First-principles data

sapphire (alumina), vacancy–vacancy complex (V_O–V_O), charge state -2 by DFT (r2SCAN) (remark: such values missed their lab check) -> initial-state O 1s binding-energy shift from the perfect crystal (mean over 2 atoms 2.3 Å from the defect's centre) -1.04 eV, initial-state O 1s binding-energy shift from the perfect crystal (mean over 2 atoms 2.5 Å from the defect's centre) -0.94 eV, initial-state O 1s binding-energy shift from the perfect crystal (mean over 2 atoms 3.0 Å from the defect's centre) -1.41 eV, initial-state O 1s binding-energy shift from the perfect crystal (mean over 2 atoms 3.4 Å from the defect's centre) -0.69 eV, initial-state O 1s binding-energy shift from the perfect crystal (mean over 2 atoms 3.9 Å from the defect's centre) -0.94 eV
quartz-type germanium dioxide, O vacancy, charge state +2 by DFT (r2SCAN) (remark: such values missed their lab check) -> initial-state O 1s binding-energy shift from the perfect crystal (one atom 4.4 Å from the defect's centre) 2.40 eV, initial-state O 1s binding-energy shift from the perfect crystal (one atom 4.7 Å from the defect's centre) 2.79 eV, initial-state Ge 2p binding-energy shift from the perfect crystal (one atom 4.8 Å from the defect's centre) 1.03 eV, initial-state O 1s binding-energy shift from the perfect crystal (one atom 5.2 Å from the defect's centre) 1.23 eV, initial-state Ge 2p binding-energy shift from the perfect crystal (one atom 5.8 Å from the defect's centre) 1.45 eV, initial-state Ge 2p binding-energy shift from the perfect crystal (one atom 6.0 Å from the defect's centre) 1.47 eV
m-zirconia, substitutional Cl impurity at the O site, q = -1, 3-fold coordinated O site, host O–Zr bond lengths 2.05–2.16 Å by DFT (r2SCAN) (remark: such values missed their lab check) -> initial-state O 1s binding-energy shift from the perfect crystal (one atom 3.0 Å from the defect's centre, the lower in value of 2 sorts there) -0.12 eV, initial-state O 1s binding-energy shift from the perfect crystal (one atom 3.0 Å from the defect's centre, the higher in value of 2 sorts there) 0.05 eV, initial-state O 1s binding-energy shift from the perfect crystal (one atom 3.1 Å from the defect's centre) -0.15 eV, initial-state O 1s binding-energy shift from the perfect crystal (one atom 3.3 Å from the defect's centre) -0.10 eV, initial-state O 1s binding-energy shift from the perfect crystal (one atom 4.4 Å from the defect's centre) 0.27 eV
monoclinic hafnium oxide (space group P21/c), Hf self-interstitial, charge state +2 by DFT (r2SCAN) (remark: such values missed their lab check) -> initial-state O 1s binding-energy shift from the perfect crystal (one atom 2.1 Å from the defect's centre, the 3rd highest in value of 3 sorts there) 0.62 eV, initial-state O 1s binding-energy shift from the perfect crystal (one atom 2.1 Å from the defect's centre, the 2nd highest in value of 3 sorts there) 0.89 eV, initial-state O 1s binding-energy shift from the perfect crystal (mean over 2 atoms 2.1 Å from the defect's centre, the highest in value of 3 sorts there) 0.98 eV, initial-state O 1s binding-energy shift from the perfect crystal (one atom 2.2 Å from the defect's centre) 0.67 eV, initial-state O 1s binding-energy shift from the perfect crystal (one atom 2.4 Å from the defect's centre) 0.59 eV, initial-state O 1s binding-energy shift from the perfect crystal (one atom 2.5 Å from the defect's centre) 0.77 eV